[rev-vdW-DF2] Al(CH3CH(CH3)O)(N(CH3)2) adsorbed on Al-terminated γ-TiAl(110): intra-adsorbate C–O bond length = 1.45 Å, intra-adsorbate Al–N bond length = 1.94 Å, intra-adsorbate C–N bond length = 1.48 Å